{"compound": "NiMgSiO₄", "space_group": "Pnma, #62", "method": "HSE06 hybrid DFT", "high-frequency dielectric constant": 3.11, "refractive index": 1.76, "birefringence": 0.003, "normal-incidence reflectance below the band gap": 0.076, "clamped-ion polarisability [Å³ per formula unit]": 7.04}
{"compound": "VBiBaO₅", "space_group": "P-1, #2", "method": "r2SCAN meta-GGA", "high-frequency dielectric constant": 3.98, "ε_0 − ε_∞": 11.2, "refractive index": 1.99, "birefringence": 0.204, "normal-incidence reflectance below the band gap": 0.110, "clamped-ion polarisability [Å³ per formula unit]": 16.4}
{"compound": "AgAlS2", "space_group": "R3m", "method": "HSE06 hybrid DFT", "high-frequency dielectric constant": 6.36, "refractive index": 2.52, "birefringence": 0.191, "normal-incidence reflectance below the band gap": 0.187, "clamped-ion polarisability [Å³ per formula unit]": 11.3, "experiment": "AgAlS2 (chalcopyrite, I-42d): refractive index = 2.3"}
{"compound": "beta-CaB₄O₇", "method": "HSE06 hybrid DFT", "high-frequency dielectric constant": 2.96, "refractive index": 1.72, "birefringence": 0.006, "normal-incidence reflectance below the band gap": 0.070, "clamped-ion polarisability [Å³ per formula unit]": 9.13}
{"compound": "HfZrO4", "space_group": "P-1", "method": "HSE06 hybrid DFT", "high-frequency dielectric constant": 4.40, "refractive index": 2.10, "birefringence": 0.080, "normal-incidence reflectance below the band gap": 0.126, "clamped-ion polarisability [Å³ per formula unit]": 8.88}
{"compound": "CaSnS₃O₁₂", "space_group": "R3c, #161", "method": "HSE06 hybrid DFT", "high-frequency dielectric constant": 2.33, "refractive index": 1.53, "birefringence": 0.000, "normal-incidence reflectance below the band gap": 0.043, "clamped-ion polarisability [Å³ per formula unit]": 19.0}
{"compound": "VInO₄", "space_group": "I4₁/amd, #141", "method": "r2SCAN meta-GGA", "high-frequency dielectric constant": 4.44, "ε_0 − ε_∞": 15.8, "refractive index": 2.11, "birefringence": 0.137, "normal-incidence reflectance below the band gap": 0.127, "clamped-ion polarisability [Å³ per formula unit]": 9.36}
{"compound": "LaSr₂F₇", "space_group": "P3m1, #156", "method": "r2SCAN meta-GGA", "high-frequency dielectric constant": 2.42, "ε_0 − ε_∞": 8.96, "refractive index": 1.56, "birefringence": 0.020, "normal-incidence reflectance below the band gap": 0.047, "clamped-ion polarisability [Å³ per formula unit]": 11.4}
{"compound": "Ni₉ZnO₁₀", "space_group": "P-1, #2", "method": "HSE06 hybrid DFT", "high-frequency dielectric constant": 5.02, "refractive index": 2.24, "birefringence": 0.005, "normal-incidence reflectance below the band gap": 0.147, "clamped-ion polarisability [Å³ per formula unit]": 25.2}
{"compound": "WCrLaO₆", "space_group": "P-31c, #163", "method": "r2SCAN+U and HSE06", "high-frequency dielectric constant": 4.33, "ε_0 − ε_∞": 23.4, "refractive index": 2.08, "birefringence": 0.170, "normal-incidence reflectance below the band gap": 0.123, "clamped-ion polarisability [Å³ per formula unit]": 15.0}
{"compound": "trigonal Co₃B₇O₁₃Cl boracite", "method": "HSE06 hybrid DFT", "high-frequency dielectric constant": 3.14, "refractive index": 1.77, "birefringence": 0.036, "normal-incidence reflectance below the band gap": 0.077, "clamped-ion polarisability [Å³ per formula unit]": 22.0}
{"compound": "MnCs₃O₃", "space_group": "P-1, #2", "method": "HSE06 hybrid DFT", "high-frequency dielectric constant": 3.37, "refractive index": 1.83, "birefringence": 0.142, "normal-incidence reflectance below the band gap": 0.087, "clamped-ion polarisability [Å³ per formula unit]": 17.4}
{"compound": "Ba₅Ta₂O₁₁", "space_group": "C2/c, #15", "method": "r2SCAN meta-GGA", "remark": "has imaginary modes", "high-frequency dielectric constant": 3.90, "refractive index": 1.98, "birefringence": 0.039, "normal-incidence reflectance below the band gap": 0.107, "clamped-ion polarisability [Å³ per formula unit]": 34.3, "largest ω_LO among the polar modes [1/cm]": 810}
{"compound": "Pd₃As₂S₈", "space_group": "P-3m1, #164", "method": "r2SCAN and r2SCAN+rVV10", "high-frequency dielectric constant": 7.18, "ε_0 − ε_∞": 1.08, "refractive index": 2.68, "birefringence": 0.151, "normal-incidence reflectance below the band gap": 0.208, "clamped-ion polarisability [Å³ per formula unit]": 49.3}
{"compound": "Sr6YSc(BO3)6", "space_group": "R-3", "method": "HSE06 hybrid DFT", "high-frequency dielectric constant": 2.97, "refractive index": 1.72, "birefringence": 0.028, "normal-incidence reflectance below the band gap": 0.070, "clamped-ion polarisability [Å³ per formula unit]": 38.0}
{"compound": "ZnBeO2", "space_group": "I-42d", "method": "HSE06 hybrid DFT", "high-frequency dielectric constant": 3.41, "refractive index": 1.85, "birefringence": 0.019, "normal-incidence reflectance below the band gap": 0.088, "clamped-ion polarisability [Å³ per formula unit]": 3.81}